CdSn3O4 in P4mm, on the lattice of MgSn3O4 / r²SCAN+rVV10 / ⟨dNN⟩ 2.197 angstrom / mean bond length between the Cd site and its 4 nearest neighbours 2.222 angstrom
Al4Se4BrClI2 in P1, cell parameters taken from Al4Te4BrClI2 / HSE06+D3 / ⟨dNN⟩ 2.350 angstrom / mean bond length between the Se site and its 3 nearest neighbours 2.468 angstrom
SrPtSn3 in I4mm, cell parameters taken from SrPtGe3 / r2SCAN / ⟨dNN⟩ 2.627 angstrom / average distance from the Sn site to its first coordination shell 2.647 angstrom
Co2Ga2Ge in P-3m1, +2% biaxial strain parallel to (0001), zero out-of-plane strain / r2SCAN / ⟨dNN⟩ 2.430 angstrom / distance from germanium to the closest atom in its first coordination shell 2.420 angstrom / d_max from Ge to its first coordination shell 2.420 angstrom
K2TaAlO6 in Fm-3m, uniaxial ε_[001] = -4.5%, ε⊥ = 0 / r2SCAN / ⟨dNN⟩ 2.040 angstrom / distance from potassium to the closest atom in its first coordination shell 2.700 angstrom / d_max from K to its first coordination shell 2.762 angstrom
Fe2TlSe3 in Cmcm, cell parameters taken from Fe2TlS3 / PBEsol / ⟨dNN⟩ 2.377 angstrom / average distance from the Se site to its first coordination shell 2.228 angstrom
BaCa5ZrO8 in Immm, cell parameters taken from BaSr5ZrO8 / HSE06 / ⟨dNN⟩ 2.360 angstrom / mean bond length between the Ca site and its 6 nearest neighbours 2.568 angstrom
Zr2MnCu in Immm, +3% biaxial strain parallel to (001), zero out-of-plane strain / r2SCAN / ⟨dNN⟩ 2.808 angstrom / distance from copper to the closest atom in its first coordination shell 2.821 angstrom / d_max from Cu to its first coordination shell 3.320 angstrom